First-principles data

amorphous-phase SnO2, reaction Sn-O + NH3 → Sn-NH2 + H-O of one molecule with one Sn-O bond, breaking one 2.01 Å bond, chosen for its low saddle-point energy, between an attacked Sn with 6 O ligands and a leaving O linking 3 Sn at 132° and 138° to the bond by transition-state theory on r2SCAN+rVV10 (remark: not checked against measurements; a learned potential made the glass; other bonds change too; may be several orders of magnitude too high; the search is unsure in glasses with a metal; the attacked bond doesn't fully break; no tunnelling or back reaction) => log10(r/s⁻¹) for the per-bond rate r at 25 °C and an equilibrium gas pressure of 1 bar 3.6
Mg/Cu(111) (single adatom, B step, triangular microfacet) by transition-state theory on RPBE with r2SCAN+rVV10's prefactor (remark: the same calculation in r2SCAN+rVV10 missed its lab check on barriers; the prefactor is assumed, and may be tenfold off) => push-out rate per path for descending the step at 25 °C 2.4e+08 s⁻¹, push-out rate per path for descending the step at 100 °C 1.5e+09 s⁻¹, push-out rate per path for descending the step at 250 °C 1.2e+10 s⁻¹, push-out rate per path for descending the step at 400 °C 3.6e+10 s⁻¹
Ir(cyclo[C(CH2CH2)CHCHCHCH]) adspecies on the (100) surface of iridium by rev-vdW-DF2 (remark: this method missed its lab check; an adsorbate's ring lies on the surface, and has nearly left its metal) => E_f [reference phases: Ir(s), CH4(g), H2(g)] 4.90 eV
zinc-blende GaAs (F-43m), interstitial Fe, charge +1, spin 3/2, about C3v symmetry, nucleus: Fe with 4 Ga at 2.56 to 2.62 Å and 6 As at 2.78 to 2.89 Å, part of the defect and with the most spin by HSE (remark: transition-metal guests' couplings missed their lab check; the orbital term is left out, and may be large) => ⁵⁷Fe Fermi contact coupling -15.9 MHz, anisotropic ⁵⁷Fe hyperfine coupling constant b (A∥ = a + 2b) 2.48 MHz
HCl dissociation (HCl* → Cl* + H*) on Al/Co-terminated CoAl(110) carrying 7.7 preadsorbed Cl per square nanometre, slab cell with a surface area of 0.91 nm² by harmonic transition-state theory on r2SCAN+rVV10//rev-vdW-DF2 (remark: the same calculation in rev-vdW-DF2 missed its lab check on clean surfaces' barriers; the saddle is mainly another motion than the bond's breaking; the slab's lower magnetic state isn't used) => log10 of the forward rate constant in s⁻¹ at 200 °C 8.5, log10 of the forward rate constant in s⁻¹ at 300 °C 9.1, log10 of the forward rate constant in s⁻¹ at 400 °C 9.5, log10 of the reverse rate constant in s⁻¹ at 300 °C, per site at unit coverages -0.9
monoclinic HfO2(-111) hydroxylated to 2.3 bridged and 2.3 terminal OH groups/nm², N atom (bonded to 2 C and Sn, and to Hf of the surface; one of 2 alike) of intact adsorbed Sn(NMe2)4, adsorbed at a surface density of 0.76 × 10¹⁴ per cm² by PBEsol ΔSCF on r2SCAN+rVV10 geometries (remark: not checked against measurements; at best metastable, as a reacted form is lower) => N 1s core-level shift relative to N bonded to 2 C and Sn in gas-phase Sn(NMe2)4 -0.21 eV
diffusion of the pair of substitutional Al and a vacancy on Ta sites along the (11-21) twin boundary in WC-type TaN by GGA-PBEsol (remark: not checked against measurements; not relaxed in its magnetic state) => lowest-direction migration energy relative to bulk -0.38 eV, migration barrier in the easiest direction minus the bulk's, plus the segregation energy -2.54 eV
AlN(10-10), with one NH2 on each top Al and one H on each top N, reaction N-H* + AlH3(NEtMe2) → N-AlH2(NEtMe2)* + H2 (first ligand exchange), 0.93 nm² cell by rev-vdW-DF2//r2SCAN+rVV10 (remark: r2SCAN+rVV10 missed its lab check on barriers; a higher saddle may lie on the way) => E(TS) − E(adsorbed reactants) 0.85 eV, barrier height measured from the separated reactants -0.05 eV, E(TS) − E(adsorbed products) 0.90 eV
3-layer stack of α-In2Se3-type Ga2Se3 (fourfold side down) in AbBcA BcCaB CaAbC stacking, stacking listed bottom to top, anions in uppercase by LDA (remark: not checked against measurements; rough, as the gap is nearly or fully closed) => valence band maximum with respect to the top-surface vacuum level -6.175 eV, EC − E_vac,top -6.206 eV
SiO2(0001) (α-quartz, initially bare, Si-O-Si terminated) after O → 2 Cl substitution at 2.8 sites/nm², 1.44 nm² slab cell by r2SCAN+rVV10 (remark: a rebuilt layer, which a real surface needn't reach) => average Bader charge on added Cl atoms coordinated to 1 Si -0.78 e, average Cl–Si distance for added Cl with 1 bonded Si neighbours 2.018 angstrom
Mo(NH2)(HI)I2* → Mo(NH2)I2* + HI* on the Mo/N-terminated β-Mo2N(001) surface by RPBE//rev-vdW-DF2 (remark: close to its periodic image, so may depend on the cell's size) => transition-state energy relative to the adsorbed reactant 0.10 eV
chlorine incorporated in place of oxygen in an amorphous In-Ga-O network (In-to-Ga ratio of 1 to 2), former O site (4 × Ga, originally 1.88, 1.94, 2.03, 2.07 Å), EF at CB edge, vs. 1/2 Cl2 and 1/2 O2 by DD-PBE0 (remark: a learned potential made the glass; not checked against measurements; one site in one model; includes a lasting rearrangement of the glass) => defect formation energy, q = +1 3.48 eV
β-Si3N4 (P63/m), Hf on Si's site next to Si on N's site, charge 0, spin 1/2, on the N site with 3 Si at a mean 1.74 Å, about C1 symmetry, nucleus: Si with 3 N at 1.74 to 1.76 Å and 1 Si at 2.35 Å, 2.35 Å from the atom with the most spin by PBEsol on HSE06 geometries => Voronoi atomic spin population ρ 0.018 electrons
cubic Dy2O3 (Ia-3, no. 206), substitutional Sb impurity at the Dy site (Sb_Dy), site 8a, first shell 6 × O at 2.28 Å on average, in the dopant's best-case growth limit, with Sb at 0 eV and Dy at -5.45 eV versus their elemental reference phases by r2SCAN with HSE06 band edges (remark: the guest's 4f shell is frozen; not checked against measurements) => defect formation energy at the valence band maximum (q = +1) -1.24 eV, defect formation energy at the valence band maximum (q = 0) 1.54 eV, midgap formation energy 0.67 eV
a shorted capacitor of polar (Pca21) ZrO2 (001) between Ti-ended TiN(111) electrodes, 8 cation planes thick, rock-salt TiN strained to fit the film, abrupt single-domain model, polarization counted from cubic fluorite, with 1/2 N added for each outermost cation at its top interface, at the top electrode by LDA on r2SCAN+rVV10 geometries (remark: the same calculation in r2SCAN+rVV10 missed its lab check; a band edge is near the Fermi level in r2SCAN+rVV10, so carriers may spill into the film; electrons in the film probably pin an interface's barrier; includes any change in the interface's bonding) => ΔΦB for electrons (P away from electrode − P toward electrode) 0.38 eV
H loss from adsorbed N2H4 to give NH2NH* and H* on Rh(111) after preadsorption of 1.3 C5H5 per nm², slab cell with a surface area of 1.57 nm² by optB88-vdW//rev-vdW-DF2 (remark: the same calculation in rev-vdW-DF2 missed its lab check on clean surfaces' barriers; the clean surface's cell may differ in width) => TS energy shift, covered minus clean surface, gas-referenced 0.17 eV
clean MgO(100) after replacing O with 2 F at 2.8 nm⁻², recoil ejection of Mg from the surface, 1.41 nm² slab at 0 K, outermost Mg with 4 bonds to substrate F, launched at 16.22 eV along the outward normal, single run by r2SCAN molecular dynamics => spin moment inside the atomic spheres of the magnesium at 4.79 fs 0.00 Bohr magnetons, spin moment inside the atomic spheres of the magnesium at 9.8 fs 0.00 Bohr magnetons, spin moment inside the atomic spheres of the magnesium at 14.41 fs 0.00 Bohr magnetons, spin moment inside the atomic spheres of the magnesium at 20.87 fs 0.08 Bohr magnetons, spin moment inside the atomic spheres of the magnesium at 28.7 fs 0.19 Bohr magnetons, spin moment inside the atomic spheres of the magnesium at 36.25 fs 0.22 Bohr magnetons
Cl segregated to the coincidence interface between Ru(0001) and N-terminated wurtzite AlN(000-1), solute replacing the most compressed Ru atom, one per 0.76 nm², 4:3 surface-cell coincidence, 30° rotation, strain on AlN 0.5% and 0.5% by r²SCAN (remark: not checked against measurements; an idealized interface, with no sites tried inside the AlN) => E_seg vs. substitutional solute in bulk Ru (E_seg < 0: segregation favored) 0.03 eV
2×1-reconstructed Si(100) surface with each dimer atom capped by a single hydrogen atom, reaction Si-H* + Si(OEt)4 → Si-OEt* + SiH(OEt)3 (ligand's swap with surface hydrogen), A_cell = 1.18 nm² by r2SCAN+rVV10 (remark: its k-points omit Γ, so the gap may be too wide) => calculated HOMO–LUMO gap of the thin slab before reaction (including surface states) 1.69 eV, calculated E_gap (thin slab, incl. surface states, TS) 1.66 eV, calculated E_gap (thin slab, incl. surface states, after reaction, any gas product removed) 1.66 eV
bare W(110), reaction Ta(NMe2)5 → Ta(NMe2)4* + NMe2* (dissociative adsorption), 1.13 nm² cell by r2SCAN+rVV10 (remark: not checked against measurements; other bonds change too) => E(product) − E(separated reactants) -3.58 eV
decomposition of SiH3N(CH3)2* into SiH2N(CH3)2* and H* over Si-terminated C54 TiSi2(111) with CH3CH(CH3)O preadsorbed at 4.4 × 10¹⁴ cm⁻², slab cell with a surface area of 1.36 nm² by harmonic transition-state theory on optB88-vdW//rev-vdW-DF2 (remark: the same calculation in rev-vdW-DF2 missed its lab check on clean surfaces' barriers; the surface itself rearranges; the layer rearranges into a lower form than its reference; an adsorbed state may be short-lived; it may split as it lands; the layer has a lower arrangement that the search missed; counts from the reactant's rearranged layer; the top may be too high, as its layer is in a higher form than the reactant's; the search may have missed a lower arrangement of the layer; may be too fast, as any rise to the separated fragments isn't counted) => log10 of the forward rate constant in s⁻¹ at 200 °C -7.2, log10 of the forward rate constant in s⁻¹ at 300 °C -4.1, log10 of the forward rate constant in s⁻¹ at 400 °C -1.9
the reaction MoOBr* → MoBr* + O* on Si-terminated hexagonal MoSi2(10-11) by rev-vdW-DF2 (remark: this method puts whole depositions too far uphill) => ΔEr (each adsorbed species calculated separately) 0.04 eV
gas-phase abstraction reaction between Ru(CH2CHCHCH2)(PhEt) and Br yielding Ru(cyclo[C(CH2CH2)CHCHCHCHCH])(CH2CHCHCH2) plus HBr, PhEt: ethylbenzene by collision-limit rate theory on ωB97M-V//ωB97X-D3(BJ) (remark: not checked against measurements; no saddle was found, and the real rate may be far lower; the pair may be trapped as a complex) => decadic logarithm of an upper limit on the probability that a collision results in reaction at 100 °C in the high-pressure limit -7.4, decadic logarithm of an upper limit on the probability that a collision results in reaction at 200 °C in the high-pressure limit -5.5, decadic logarithm of an upper limit on the probability that a collision results in reaction at 300 °C in the high-pressure limit -4.2, decadic logarithm of an upper limit on the probability that a collision results in reaction at 400 °C in the high-pressure limit -3.3
aqueous oxidation of the Si-Si bond of SiH-Si at a corner of a ten-atom cage cut from silicon and capped with H, as on a (111) face (a cluster model of silicon) by H2O2 with F⁻, 3 extra waters included explicitly, relative to the preassociated etchant at 1 M, multistep oxidation path by LC-ωPBE-D3(BJ)/SMD//B3LYP-D4 (remark: this method missed its lab check) => complexation free energy at 25 °C (reactant complex minus separated reactants) 27.3 kJ/mol, free energy of TS1 with respect to the isolated reactants at 25 °C (Si–O formation with 2 H transfers) 84.6 kJ/mol, ΔG(INT) vs. separated reactants (bond intact, 25 °C) 84.9 kJ/mol, Gibbs free energy change from the free reactants to the second transition state (Si–O bond forms as the Si–Si and O–O bonds break, with 4 hydrogen transfers) at 25 °C 130.9 kJ/mol, Gibbs free energy of the product complex relative to the separated reactants at 25 °C -423.3 kJ/mol
amorphous oxide of In and Zn in the atomic ratio 1:5, In atom (bonded to 5 O; 3.65 Å from the defect) at an O vacancy holding one H (charge +1; as H on metal; the missing O was bonded to 2 In and 2 Zn; nearest metals Zn at 1.9 Å, In at 2.2 Å, In at 2.4 Å, Zn at 2.7 Å and Zn at 3.6 Å) by HSE06 on r2SCAN geometries (remark: such values missed their lab check, which had only other elements; a learned potential made the glass) => ¹¹⁵In NMR quadrupolar coupling parameter C_Q 342 MHz
F on N's site with added H near the interface of Al2O3 on GaN(0001), 4.7 Å into the GaN from its (0001) gallium-face interface with Al2O3 (interface 1) by TASK (remark: one site in one model; its depth differs with its charge; the same calculation in HSE06 missed its lab check) => +3/+1 trap level above the GaN valence band edge 0.89 eV
monoclinic ZrO2 (P21/c, no. 14), Sr–N complex (Sr_Zr–N_O), charge +2, spin 1/2, on the O site with 3 Zr at a mean 2.09 Å, about C1 symmetry, nucleus: Zr with 7 O at 2.01 to 2.32 Å and 1 N at 2.63 Å, 2.63 Å from the atom with the most spin by PBEsol on HSE06 geometries => CQ(⁹¹Zr) 53.0 MHz, Voronoi atomic spin population ρ 0.003 electrons
bare (111) face of Cu2O, Cl atom (bonded to Cu of the surface) of reacted Si(nPr)Cl3 (split into C3H7Cl2Si (on Cu and O) and Cl (on Cu)), adsorbed at a surface density of 0.81 × 10¹⁴ per cm² by HSE06 ΔSCF on r2SCAN+rVV10 geometries (remark: not checked against measurements; another termination may be more stable; the surface is metastable, as it has a lower form; includes a rearrangement of the slab; other products may be lower) => shift in Cl 2p3/2 binding energy relative to Cl bonded to Si in Si(nPr)Cl3 gas -3.06 eV
a bilayer of SnSSe (S-Sn-Se from the bottom) on HfSe2 midway between AbC AcB and AbC BaC stacking, sites lettered from the bottom, anions in capitals, strained to a common lattice by rev-vdW-DF2 (remark: not checked against measurements; rough, as the gap is nearly or fully closed) => electrostatic potential jump from the vacuum below to the vacuum above 258.0 mV
reaction RuO(cymene)* → Ru(cymene)* + O* on Ru(10-11), cymene: p-cymene by rev-vdW-DF2 (remark: this method puts whole depositions too far uphill; an adsorbate's ring lies on the surface, and has nearly left its metal) => ΔEr (each adsorbed species calculated separately) -0.36 eV
monoclinic InGaZnO4 (P2/m, no. 10), O–W complex (O_i–W_In), with an ordered cation distribution, In sublattice site surrounded by 6 O at 2.19 Å on average, net spin moment 1 μB when the charge is +2 and 0 μB when it is +1, in a metastable geometry when it is +2 by HISS (remark: one charge is never the lowest (negative U); such values missed their lab check) => vertical PL energy, conduction band electron captured by the defect at q = +2 1.15 eV, E_abs for hole photoemission to the valence band from q = +2 (vertical) 2.89 eV
Ga_Si point defect close to the interface of amorphous SiO2 on amorphous InGaZnO4, 1.8 Å deep in the a-SiO2 layer measured from interface 2, bonded to 4 O by HISS (remark: one site in one model; a metastable level in HSE06; not converged with the cell's size; the same calculation in HSE06 missed its lab check) => Et − Ev (0/-1), a-InGaZnO4 1.28 eV